DFT results

RbH₂SeI (Pmma) was studied in r2SCAN+rVV10, where its main component Vzz of the EFG tensor at Rb equals 3.42 ×10²¹ V/m², its EFG asymmetry (Rb) equals 0.26, its Rb NQCC (absolute value) equals 11.0 MHz, its highest NQR transition frequency for Rb equals 5.58 MHz, its main component Vzz of the EFG tensor at H equals 1.47 ×10²¹ V/m² and its EFG asymmetry (H) equals 0.15.
Li₂(O₂)Br₂ (C2/m) was studied in r2SCAN+rVV10, where its main component Vzz of the EFG tensor at Li equals 0.043 ×10²¹ V/m², its EFG asymmetry (Li) equals 0.17, its Li NQCC (absolute value) equals 0.042 MHz, its highest NQR transition frequency for Li equals 0.021 MHz, its main component Vzz of the EFG tensor at Br equals -2.90 ×10²¹ V/m² and its EFG asymmetry (Br) equals 0.20.
Cd2PaVO6 (R3) was studied in DFT-r2SCAN, where its main component Vzz of the EFG tensor at V equals 8.02 ×10²¹ V/m², its EFG asymmetry (V) equals 0.00, its V NQCC (absolute value) equals 10.1 MHz and its highest NQR transition frequency for V equals 2.16 MHz.
Within r2SCAN+U, BiFe(AsO₄)₂ (I4̄m2) is found to have a main component Vzz of the EFG tensor at Bi of -5.76 ×10²¹ V/m², an EFG asymmetry (Bi) of 0.00, a Bi NQCC (absolute value) of 58.8 MHz, a highest NQR transition frequency for Bi of 9.80 MHz, a main component Vzz of the EFG tensor at Fe of -3.69 ×10²¹ V/m² and an EFG asymmetry (Fe) of 0.01.
Pd₅CuAg₂ (I4/mmm) was studied in DFT-r2SCAN, where its main component Vzz of the EFG tensor at Cu equals 0.45 ×10²¹ V/m², its EFG asymmetry (Cu) equals 0.00, its Cu NQCC (absolute value) equals 2.37 MHz and its highest NQR transition frequency for Cu equals 1.19 MHz.
Within r2SCAN+rVV10, FrSnSe₃ (P1̄) is found to have a main component Vzz of the EFG tensor at Fr of 11.3 ×10²¹ V/m², an EFG asymmetry (Fr) of 0.48, a main component Vzz of the EFG tensor at Sn of -6.14 ×10²¹ V/m² and an EFG asymmetry (Sn) of 0.48.
Within DFT-r2SCAN, Mn3FeAsP3 (Pm) is found to have a main component Vzz of the EFG tensor at Fe of -4.37 ×10²¹ V/m², an EFG asymmetry (Fe) of 0.72, a main component Vzz of the EFG tensor at As of -10.1 ×10²¹ V/m², an EFG asymmetry (As) of 0.31, an As NQCC (absolute value) of 76.0 MHz and a highest NQR transition frequency for As of 38.6 MHz.
C₁₇H₁₄N₂O (P1̄) was studied in r2SCAN+rVV10, where its main component Vzz of the EFG tensor at O equals -13.3 ×10²¹ V/m², its EFG asymmetry (O) equals 0.48, its O NQCC (absolute value) equals 8.24 MHz and its highest NQR transition frequency for O equals 2.37 MHz.
KTl₂CdCl₅ (Immm) was studied in r2SCAN+rVV10, where its main component Vzz of the EFG tensor at K equals 0.71 ×10²¹ V/m², its EFG asymmetry (K) equals 0.96, its K NQCC (absolute value) equals 1.03 MHz, its highest NQR transition frequency for K equals 0.588 MHz, its main component Vzz of the EFG tensor at Tl equals -7.64 ×10²¹ V/m² and its EFG asymmetry (Tl) equals 0.27.
Within r2SCAN+rVV10, Na₂In₂GeSe₆ (Cc) is found to have a main component Vzz of the EFG tensor at Ge of 1.36 ×10²¹ V/m², an EFG asymmetry (Ge) of 0.80, a Ge NQCC (absolute value) of 6.46 MHz and a highest NQR transition frequency for Ge of 1.02 MHz.
BaAgAuF₆ (C2) was studied in DFT-r2SCAN, where its main component Vzz of the EFG tensor at Ag equals -15.2 ×10²¹ V/m², its EFG asymmetry (Ag) equals 0.85, its main component Vzz of the EFG tensor at Ba equals -5.53 ×10²¹ V/m², its EFG asymmetry (Ba) equals 0.60, its Ba NQCC (absolute value) equals 31.6 MHz and its highest NQR transition frequency for Ba equals 16.7 MHz.
Sr₂PtZn₃Sn₄ (P4̄m2) was studied in DFT-r2SCAN, where its main component Vzz of the EFG tensor at Sr equals -1.30 ×10²¹ V/m², its EFG asymmetry (Sr) equals 0.01, its Sr NQCC (absolute value) equals 9.62 MHz and its highest NQR transition frequency for Sr equals 1.60 MHz.
Within DFT-r2SCAN, La₈RhIn₂ (C2/m) is found to have a main component Vzz of the EFG tensor at Rh of 14.7 ×10²¹ V/m², an EFG asymmetry (Rh) of 0.57, a main component Vzz of the EFG tensor at In of -5.53 ×10²¹ V/m², an EFG asymmetry (In) of 0.97, an In NQCC (absolute value) of 103 MHz and a highest NQR transition frequency for In of 15.8 MHz.
TmCo₂Si₂ (I4/mmm) was studied in DFT-r2SCAN, where its main component Vzz of the EFG tensor at Co equals -3.46 ×10²¹ V/m², its EFG asymmetry (Co) equals 0.00, its Co NQCC (absolute value) equals 35.2 MHz, its highest NQR transition frequency for Co equals 7.54 MHz, its main component Vzz of the EFG tensor at Si equals 1.72 ×10²¹ V/m² and its EFG asymmetry (Si) equals 0.00.
C₁₃H₁₀F₃NO₂ (P1̄) was studied in r2SCAN+rVV10, where its main component Vzz of the EFG tensor at N equals -8.40 ×10²¹ V/m², its EFG asymmetry (N) equals 0.26, its N NQCC (absolute value) equals 4.15 MHz and its highest NQR transition frequency for N equals 3.39 MHz.
Ag₃Sc₂GeSe₆ (C2/m) was studied in DFT-r2SCAN, where its main component Vzz of the EFG tensor at Sc equals 0.43 ×10²¹ V/m², its EFG asymmetry (Sc) equals 0.23, its Sc NQCC (absolute value) equals 2.30 MHz, its highest NQR transition frequency for Sc equals 0.490 MHz, its main component Vzz of the EFG tensor at Ge equals -1.03 ×10²¹ V/m² and its EFG asymmetry (Ge) equals 0.72.
NaTlCrO4 (P21/m) was studied in DFT-r2SCAN, where its main component Vzz of the EFG tensor at Na equals -0.58 ×10²¹ V/m², its EFG asymmetry (Na) equals 0.07, its Na NQCC (absolute value) equals 1.45 MHz, its highest NQR transition frequency for Na equals 0.727 MHz, its main component Vzz of the EFG tensor at Tl equals -9.28 ×10²¹ V/m² and its EFG asymmetry (Tl) equals 0.04.
Within DFT-r2SCAN, Sc₃Fe₂Ge₃ (Cmcm) is found to have a main component Vzz of the EFG tensor at Fe of 2.97 ×10²¹ V/m² and an EFG asymmetry (Fe) of 0.29.
ThVO₄F (C2/m) was studied in DFT-r2SCAN, where its main component Vzz of the EFG tensor at Th equals -11.1 ×10²¹ V/m², its EFG asymmetry (Th) equals 0.30, its Th NQCC (absolute value) equals 833 MHz, its highest NQR transition frequency for Th equals 246 MHz, its main component Vzz of the EFG tensor at V equals 5.09 ×10²¹ V/m² and its EFG asymmetry (V) equals 0.35.
Within r2SCAN+U, PbBi2Fe2TiO9 (Cmm2) is found to have a main component Vzz of the EFG tensor at Pb of -14.7 ×10²¹ V/m², an EFG asymmetry (Pb) of 0.18, a main component Vzz of the EFG tensor at Bi of -25.8 ×10²¹ V/m², an EFG asymmetry (Bi) of 0.15, a Bi NQCC (absolute value) of 263 MHz and a highest NQR transition frequency for Bi of 43.7 MHz.
Ag₂(SH)Cl (P4mm) was studied in r2SCAN+rVV10, where its main component Vzz of the EFG tensor at S equals 12.7 ×10²¹ V/m², its EFG asymmetry (S) equals 0.00, its S NQCC (absolute value) equals 21.3 MHz, its highest NQR transition frequency for S equals 10.7 MHz, its main component Vzz of the EFG tensor at Cl equals -3.67 ×10²¹ V/m² and its EFG asymmetry (Cl) equals 0.00.
Within DFT-r2SCAN, Ni₈Pd₂Cu (P1̄) is found to have a main component Vzz of the EFG tensor at Pd of -1.36 ×10²¹ V/m², an EFG asymmetry (Pd) of 0.58, a Pd NQCC (absolute value) of 21.7 MHz, a highest NQR transition frequency for Pd of 6.17 MHz, a main component Vzz of the EFG tensor at Cu of -1.09 ×10²¹ V/m² and an EFG asymmetry (Cu) of 0.22.
Within DFT-r2SCAN, Y10In3Bi3 (P-62m) is found to have a main component Vzz of the EFG tensor at In of 10.5 ×10²¹ V/m², an EFG asymmetry (In) of 0.19, an In NQCC (absolute value) of 196 MHz, a highest NQR transition frequency for In of 32.5 MHz, a main component Vzz of the EFG tensor at Bi of 22.1 ×10²¹ V/m² and an EFG asymmetry (Bi) of 0.25.
Within DFT-r2SCAN, ScHf₂Rh₄Zn (R3̄m) is found to have a main component Vzz of the EFG tensor at Sc of -0.02 ×10²¹ V/m², a main component Vzz of the EFG tensor at Hf of 1.75 ×10²¹ V/m², an EFG asymmetry (Hf) of 0.00, a Hf NQCC (absolute value) of 142 MHz, a highest NQR transition frequency for Hf of 30.5 MHz and a main component Vzz of the EFG tensor at Zn of 0.04 ×10²¹ V/m².
Within DFT-r2SCAN, K₂Th(BO₃)₂ (R3̄m) is found to have a main component Vzz of the EFG tensor at K of 1.76 ×10²¹ V/m², an EFG asymmetry (K) of 0.00, a K NQCC (absolute value) of 2.57 MHz, a highest NQR transition frequency for K of 1.29 MHz, a main component Vzz of the EFG tensor at Th of -18.3 ×10²¹ V/m² and an EFG asymmetry (Th) of 0.00.
Cs₂CaPaSe₄ (P2/m) was studied in r2SCAN+rVV10, where its main component Vzz of the EFG tensor at Ca equals 0.98 ×10²¹ V/m², its EFG asymmetry (Ca) equals 0.06, its Ca NQCC (absolute value) equals 0.964 MHz and its highest NQR transition frequency for Ca equals 0.207 MHz.
Mg7Zn2In2 (C2/m) was studied in DFT-r2SCAN, where its main component Vzz of the EFG tensor at Zn equals 2.35 ×10²¹ V/m², its EFG asymmetry (Zn) equals 0.88, its Zn NQCC (absolute value) equals 6.93 MHz, its highest NQR transition frequency for Zn equals 1.87 MHz, its main component Vzz of the EFG tensor at In equals 6.59 ×10²¹ V/m² and its EFG asymmetry (In) equals 0.26.
Y₂Cu₃In₅ (Ibam) was studied in DFT-r2SCAN, where its main component Vzz of the EFG tensor at Y equals 3.45 ×10²¹ V/m² and its EFG asymmetry (Y) equals 0.17.
Within r2SCAN+rVV10, C₁₂H₁₁ClN₄O₄ (P1̄) is found to have a main component Vzz of the EFG tensor at Cl of 34.1 ×10²¹ V/m², an EFG asymmetry (Cl) of 0.18, a Cl NQCC (absolute value) of 67.3 MHz and a highest NQR transition frequency for Cl of 33.8 MHz.
NdRhSi2 (Cmcm) was studied in DFT-r2SCAN, where its main component Vzz of the EFG tensor at Rh equals 1.23 ×10²¹ V/m² and its EFG asymmetry (Rh) equals 0.24.
Co₂PdPt (Cmmm) was studied in DFT-r2SCAN, where its main component Vzz of the EFG tensor at Co equals -5.64 ×10²¹ V/m², its EFG asymmetry (Co) equals 0.06, its Co NQCC (absolute value) equals 57.3 MHz, its highest NQR transition frequency for Co equals 12.3 MHz, its main component Vzz of the EFG tensor at Pd equals -2.74 ×10²¹ V/m² and its EFG asymmetry (Pd) equals 0.80.
ZrCuSiAs-type LaMnAsO was studied in DFT-r2SCAN, where its main component Vzz of the EFG tensor at O equals 0.52 ×10²¹ V/m², its EFG asymmetry (O) equals 0.00, its O NQCC (absolute value) equals 0.322 MHz and its highest NQR transition frequency for O equals 0.097 MHz.